Compound, Symmetry, Case, experimental value, Method, Remark, E_surf [J/m²]
Pb2Sn2S3Se(10-10) slab, "R-3m, No. 166", 6.0 Å slab, -, r²SCAN, -, 0.31
PdCu4, C2/m, "(010) surface, 7.3 Å film", -, HSE06, doubtful: it includes the strain energy of another functional's geometry, 1.38
Rb2K2BeAs2(11-20) slab, "R-3m, No. 166", 8.5 Å slab, -, r²SCAN, -, 0.34
Sc5ZrSb6(010) slab, "C2/m, No. 12", 6.1 Å slab, -, PET-MAD-S 1.6 (machine-learned potential), -, 1.17
W2RuNi(100) slab, "I4/mmm, No. 139", 7.6 Å slab, -, r2SCAN+rVV10, -, 3.75
BiGaO3(11-20) slab, "R-3, No. 148", 5.2 Å slab, -, r2SCAN+D3(BJ)-ATM, -, 0.55
Zr5Se4(001) slab, "I4/m, No. 87", 3.6 Å slab, -, PBEsol, -, 1.36
V8Mo(100) slab, "I4/mmm, No. 139", 17.9 Å slab, -, HSE06, doubtful: it includes the strain energy of another functional's geometry, 2.64
Ir2Rh(001) slab, "I4_1/amd, No. 141", 11.4 Å slab, -, LDA, doubtful: it includes the strain energy of another functional's geometry, 3.22
TiSiC2(110) slab, "Pmc2_1, No. 26", 11.4 Å slab, -, SCAN, doubtful: it includes the strain energy of another functional's geometry, 1.99
Ge3O4(010) slab, "Pbam, No. 55", 20.9 Å slab, -, r2SCAN+rVV10, -, 0.62
SrCu(11-20) slab, "R-3m, No. 166", 6.4 Å slab, -, optB88-vdW, doubtful: it includes the strain energy of another functional's geometry, 0.68
HfTa2Al2, P4/mbm, "(101) surface, 10.8 Å film", -, PBEsol, -, 2.46
NbV2C2, R-3m, "(11-20) surface, 7.5 Å film", -, r²SCAN, doubtful, 3.17
Pb5HgTe6(010) slab, "C2/m, No. 12", 6.8 Å slab, -, r²SCAN, -, 0.46
TaMoN(110) slab, "P4/nmm, No. 129", 10.8 Å slab, -, r²SCAN, -, 2.53
ordered Zr0.75Ti0.25N(100) slab, "I4/mmm, No. 139", 9.0 Å slab, -, PBEsol, -, 1.58
silver gallium ditelluride(010) slab, "P2_1/c, No. 14", 8.2 Å slab, -, HSE06, -, 0.19
Nb4InC2Bi(11-20) slab, "P-6m2, No. 187", 6.5 Å slab, -, r²SCAN, -, 1.84
ordered Cd0.2Zn0.8Te(010) slab, "Cm, No. 8", 8.7 Å slab, -, bond-order (force field), -, 0.70
Lu2S2Te, Immm, "(010) surface, 7.8 Å film", -, r2SCAN+D3(BJ)-ATM+SOC, doubtful: it includes the strain energy of another functional's geometry, 0.59
NaLiZnSe2(110) slab, "C2/m, No. 12", 11.4 Å slab, -, HSE06, -, 0.46
bcc gold(311) slab, -, 3.4 Å slab, Au (Fm-3m): mean surface energy 1.4 J/m² (solid-vapor), HSE06, doubtful: it includes the strain energy of another functional's geometry, 1.03
CaMg5Se6(010) slab, "C2/m, No. 12", 5.9 Å slab, -, PET-MAD-S 1.6 (machine-learned potential), -, 1.06
ordered W0.5Mo0.5Ge2(010) slab, "Cmmm, No. 65", 16.4 Å slab, -, LDA, doubtful: it includes the strain energy of another functional's geometry, 1.90
Ba2IrAuGe(110) slab, "P4/nmm, No. 129", 6.5 Å slab, -, r²SCAN, doubtful: it includes the strain energy of another functional's geometry, 0.60
ordered IrIn0.2Ga0.8(110) slab, "P4/mmm, No. 123", 6.3 Å slab, -, PBEsol, -, 1.68
WCoGe(10-10) slab, "P-62m, No. 189", 10.4 Å slab, -, MACE-MPA-0 (machine-learned potential), "doubtful: the cells may differ in a second way, such as a distortion that only some of them made, so their differences needn't come from the stated change", 2.45
BaAlGeF(101) slab, "P4/nmm, No. 129", 11.6 Å slab, -, PBEsol, -, 0.70
D022 vanadium trialuminide(100) slab, -, 5.6 Å slab, -, r²SCAN, doubtful: it includes the strain energy of another functional's geometry, 2.04
InGaNAs(11-20) slab, "R3m, No. 160", 9.3 Å slab, -, TM, doubtful: it includes the strain energy of another functional's geometry, 0.32
Al2NP(110) slab, "Pmc2_1, No. 26", 12.0 Å slab, -, PBEsol, -, 0.92